Computed values

pyrite-type nickel diarsenide, r2SCAN structure by LAK -> ρ₀λ product (constant mean free path approximation) 50.1 ×10⁻¹⁶ Ω m²
MnP-type nickel monosilicide (Pnma), r2SCAN structure, axes b < a < c by HSE06 -> ρ₀λ product along a (constant mean free path approximation) 10.8 ×10⁻¹⁶ Ω m², b-axis ρ₀λ figure of merit in the constant-mean-free-path approximation 12.7 ×10⁻¹⁶ Ω m², c-axis ρ₀λ figure of merit in the constant-mean-free-path approximation 14.6 ×10⁻¹⁶ Ω m², ρ×λ figure of merit (constant mean free path, from the isotropic average of the conductivity tensor) 12.5 ×10⁻¹⁶ Ω m²
IrGe (Pnma), r2SCAN structure, axes b < a < c by PBEsol -> ρ₀λ product along a (constant mean free path approximation) 18.3 ×10⁻¹⁶ Ω m², b-axis ρ₀λ figure of merit in the constant-mean-free-path approximation 7.75 ×10⁻¹⁶ Ω m², c-axis ρ₀λ figure of merit in the constant-mean-free-path approximation 11.5 ×10⁻¹⁶ Ω m², ρ×λ figure of merit (constant mean free path, from the isotropic average of the conductivity tensor) 11.1 ×10⁻¹⁶ Ω m²
monoclinic TaNi$_{3}$, r2SCAN structure, axes a < b < c by HSE06 -> ρ×λ figure of merit (constant mean free path, from the isotropic average of the conductivity tensor) 23.1 ×10⁻¹⁶ Ω m²
YRu$_{2}$Si$_{2}$ (yttrium ruthenium silicide) (I4/mmm), r2SCAN structure by LAK -> ρ₀λ product along a (constant mean free path approximation) 15.7 ×10⁻¹⁶ Ω m², c-axis ρ₀λ figure of merit in the constant-mean-free-path approximation 9.91 ×10⁻¹⁶ Ω m², ρ×λ figure of merit (constant mean free path, from the isotropic average of the conductivity tensor) 13.1 ×10⁻¹⁶ Ω m²
ScRuSi (scandium ruthenium silicide) (Pnma), r2SCAN structure, axes b < a < c by LAK -> ρ₀λ product along a (constant mean free path approximation) 23.8 ×10⁻¹⁶ Ω m², b-axis ρ₀λ figure of merit in the constant-mean-free-path approximation 10.0 ×10⁻¹⁶ Ω m², c-axis ρ₀λ figure of merit in the constant-mean-free-path approximation 12.9 ×10⁻¹⁶ Ω m², ρ×λ figure of merit (constant mean free path, from the isotropic average of the conductivity tensor) 13.7 ×10⁻¹⁶ Ω m²
Pd$_{5}$B$_{2}$ (palladium boride) (C2/c), r2SCAN structure, axes b < c < a by PBEsol -> ρ×λ figure of merit (constant mean free path, from the isotropic average of the conductivity tensor) 15.2 ×10⁻¹⁶ Ω m²
intermetallic TaSn$_{2}$ (Fddd), r2SCAN structure, axes a < b < c by r2SCAN + spin-orbit coupling -> ρ₀λ product along a (constant mean free path approximation) 20.4 ×10⁻¹⁶ Ω m², b-axis ρ₀λ figure of merit in the constant-mean-free-path approximation 16.7 ×10⁻¹⁶ Ω m², c-axis ρ₀λ figure of merit in the constant-mean-free-path approximation 25.0 ×10⁻¹⁶ Ω m², ρ×λ figure of merit (constant mean free path, from the isotropic average of the conductivity tensor) 20.2 ×10⁻¹⁶ Ω m²